Simulation summary

RPBE//rev-vdW-DF2 predicts that the reaction Ru(Me-amd)2(CO)2* → Ru(Me-amd)2(CO)* + CO* on Ru(0001) precovered with 5.0 O per nm² (1.59 nm² cell, Me-amd: N,N'-dimethylacetamidinate) (remark: the clean surface was searched harder than the layer) has a difference in gas-referenced transition-state energy between the covered and clean surfaces (covered − clean) of 1.25 eV.
rev-vdW-DF2 gives HCOOH(ads) → HCO(ads) + OH(ads) on Rh(111) at an acac precoverage of 1.9 nm⁻² (1.57 nm² cell, acac: acetylacetonate) (remark: this method missed its lab check on clean surfaces' barriers; the clean surface's value is doubtful; the clean surface's cell may differ in width) a difference in gas-referenced transition-state energy between the covered and clean surfaces (covered − clean) of -0.21 eV.